Simulation summary

Ta7WC4 [Pm, no. 6], substitutional vanadium impurity at the tantalum site (site 5 of 7), 1 of 14 replaced
functional: PET-OMAD-S (machine-learned potential)
ΔE_sub: 0.32 eV

Ta2MoN3 [P-6m2, no. 187], neutral molybdenum-site vacancy (V_Mo), 24-atom supercell, elemental reference states
functional: revTPSS
remark: doubtful: it includes the strain energy of another functional's geometry
formation enthalpy: 0.93 eV

Na2ZnSnS4 [I-42m]
functional: DFT-HSE06
remark: doubtful
hole effective mass m_h* harmonically averaged over directions: 1.612 m₀

L12 Pt3Sn [Pm-3m], Cu substituting for Sn, 25% Cu
functional: DFT (LDA)
density of states within about 0.4 eV of the Fermi energy: 0.698 states/eV per atom

6R-tantalum(IV) selenide [R3m, no. 160], substitutional strontium impurity at the tantalum site (Sr_Ta) (site 1 of 2), 1 of 8 replaced
functional: optB88-vdW
remark: doubtful: it includes the strain energy of another functional's geometry
ΔE_sub: 0.48 eV

Ti3Rh4Ni [P4/mmm]
functional: OFR2
remark: doubtful: the average over energy may be far from the value at the Fermi level itself, and can even change the other way
density of states within about 0.4 eV of the Fermi energy: 0.899 states/eV per atom

D022 niobium trialuminide [I4/mmm, no. 139], substitutional germanium impurity at the aluminum site (Ge_Al) (site 2 of 2), 1 of 27 replaced
functional: DFT-HSE06
remark: doubtful: it includes the strain energy of another functional's geometry
ΔE_sub: 0.67 eV

monoclinic Lu2O3 [C2/m], (100) surface, 11.2 Å film
functional: DFT-r2SCAN
surface energy σ: 1.39 J/m²

La3Bi2S [P-3m1, no. 164], (11-20) surface plane, 4.5 Å thin film
functional: DFT-PBEsol
surface energy σ: 0.84 J/m²

Ca2Ir2In [P4/mbm, no. 127]
functional: OFR2
remark: doubtful: it includes the strain energy of another functional's geometry
ΔE_f: -0.42 eV per atom

ZrNiSi [P4/nmm, no. 129], substitutional copper impurity at the nickel site (Cu_Ni), 1 of 8 replaced
functional: BLYP
remark: doubtful: it includes the strain energy of another functional's geometry
ΔE_sub: 0.62 eV

Na2CdPbO4 [P2/m], neutral Na vacancy (site 2 of 2), 32-atom cell
functional: DFT-PBEsol
total magnetic moment per cell: 1 Bohr magnetons
maximum atom-resolved spin moment: 0.118 Bohr magnetons

Ti6N2O [P-31m, no. 162], (10-10) surface plane, 13.4 Å thin film
functional: r2SCAN+D3(BJ)-ATM
computed electronic band gap: 0.00 eV

TaNb2 [I4/mmm, no. 139]
functional: r2SCAN+SOC
density of states within about 0.2 eV of the Fermi energy: 1.407 states/eV per atom
avg. Fermi velocity v_F: 4.680 10⁵ m/s

Ca3CuN2O [P4/mmm, no. 123]
functional: DFT-r2SCAN
density of states within about 0.2 eV of the Fermi energy: 0.541 states/eV per atom

La3Pt2NiZn3 [P-62m]
functional: mBEEF
density of states within about 0.4 eV of the Fermi energy: 0.638 states/eV per atom